First-principles data

Calculations on MnFeCoPd in I4̄m2, tetragonal with PBEsol (remark: not the ground state) yield a longitudinal speed of sound in a polycrystal of 5.609 km/s, a transverse speed of sound in a polycrystal of 3.107 km/s and an elastic Debye temperature of 454.7 K.
With r2SCAN, we obtain for ZnSnO₃ in R32, rhombohedral a volume of 11.4 Å³/atom.
Calculations on WAs in Pnma (on the lattice of WP) with r2SCAN yield a mean distance to the nearest neighbour of 2.473 Å and a mean distance from the As site to its 8 nearest neighbours of 2.573 Å.
Calculations on AgAuAl in Cmcm, orthorhombic with r2SCAN yield a density of 11.25 g/cm³ and a mean distance to the nearest neighbour of 2.689 Å.
With PBEsol, we obtain for Ag₃VSSe₃ in R3m, rhombohedral a bulk modulus of 27 GPa.
With LDA, we obtain for β-oxygen (O) ((0001) in-plane biaxial strain of +1%) a calculated band gap of 1.17 eV.
With HSE06, we obtain for CePt₄In in F4̄3m, cubic a volume of 18.2 Å³/atom.
Calculations on Sr₂WAgO₆ in C2/m, monoclinic (+1.2% [001] uniaxial strain) with AM05 yield a density of states within about 0.2 eV of the Fermi level of 0.318 states/eV per atom.
With PBEsol, we obtain for Ba₂SrMoO₆ in Fm3̄m, cubic (remark: without LO-TO splitting) a highest zone-center phonon of 816 cm-1.
With BEEF-vdW, we obtain for Mg₂In₂S₃Te₂ in P3̄m1, trigonal a bulk modulus of 20 GPa.
With TASK, we obtain for BaSiCl₆ in Fm3̄m, cubic a calculated band gap of 4.63 eV.
Calculations on Ba₂LaTaO₆ in R3̄, rhombohedral (+0.75% [11̄00] uniaxial strain) with G0W0+BSE (remark: doubtful) yield a binding energy of the lowest direct exciton of 0.609 eV and a refractive index at 589 nm with excitons of 2.204.
With LAK, we obtain for Al₄CO₄ in Cmc2₁, orthorhombic (+2.25% [010]/[100] shear strain) an onset of strong absorption (10 per μm) of 5.808 eV, a reflectance at 589 nm of 7.867 %, a refractive index at 589 nm of 1.780, an extinction coefficient at 589 nm of 0.000, a refractive index at 193 nm of 2.221 and an extinction coefficient at 193 nm of 0.300. As measured, unstrained Al4CO4 (orthorhombic) has a refractive index of 1.985 (at 589 nm, least principal value).
Calculations on AsAl3N3Sb in Cm with PBEsol yield a volume of 18.8 Å³/atom.
Calculations on Sr₂TaO₄ in I4/mmm, tetragonal (-1.5% [100] uniaxial strain) with WC yield a density of states within about 0.2 eV of the Fermi level of 0.374 states/eV per atom.
With PBEsol, we obtain for SrNiSeO₆ in P312, trigonal an electron effective mass of 2.00 m_e.
With PBEsol+DMFT, we obtain for L12 Fe₃Pt ((111) in-plane biaxial strain of -0.5%) a largest lasting moment of a d shell in the paramagnet of 2.291 μB and a largest instantaneous moment of a d shell of 2.649 μB.
With rSCAN, we obtain for Au₂PbSb in P4/mmm, tetragonal a calculated band gap of 0.00 eV.
With PET-OMat-S+D3(BJ) (machine-learned potential), we obtain for LiVPtHg in F4̄3m, cubic (same cell size and shape as LiVPtZn) a shear modulus (Hill average) of 38.23 GPa, a Young's modulus (Hill average) of 109.9 GPa, an elastic constant C11 of 302.8 GPa, an elastic constant C12 of 284.9 GPa, an elastic constant C44 of 89.04 GPa and a Poisson's ratio (Hill average) of 0.437.
With r2SCAN, we obtain for Pt₄CoNi in P4/nmm, tetragonal (+3% [110]/[001] shear strain) a calculated band gap of 0.00 eV.
Calculations on In₂AlN₃ in P3m1, trigonal with rSCAN yield an electron effective mass of 0.12 m_e.
Calculations on Ga2PAs in Cm (+3% biaxial strain in the (010) plane) with LDA yield a volume of 21.9 Å³/atom.
Calculations on coesite (SiO2) in C2/c (-1.6% biaxial strain in the (010) plane) with N12 yield a calculated band gap of 6.23 eV. As measured, unstrained SiO2 (quartz, P3121) has a band gap of 9.0 eV (approximate).
Calculations on Pb₂ZrSnO₆ in P4/mmm, tetragonal with evGW@r²SCAN yield a calculated smallest direct gap of 2.901 eV and a median energy of the optical transitions of 6.773 eV.